Formula & Case & Theory & Remark & NQCC C_Q for ¹⁷O [MHz] \\
\hline
reduced-density amorphous InGaZnO4 (ρ = 5.53 g cm⁻³) & O atom (bonded to 3 In and 1 Ga; 3.41 Å from the defect) at an O vacancy holding two H (charge +2; as one H on metal and a hydroxyl; the missing O was bonded to 1 In, 1 Ga and 1 Zn; nearest metals Zn at 1.9 Å, In at 2.1 Å, Ga at 2.7 Å, Zn at 3.4 Å and Zn at 3.4 Å) & HSE06 on r2SCAN geometries & such values missed their lab check; a learned potential made the glass & 2.00 \\